GFN1-xTB (tight binding) run on In4PN3 (P-43m) finished: bulk modulus = 73 GPa
LDA run on In3Ga2As5 (R3m), +1.6% biaxial strain in the (11-20) plane, other dimensions held finished: energy relative to the unstrained cell = 5.888 meV/atom, mean in-plane stress, positive in tension = 2.252 GPa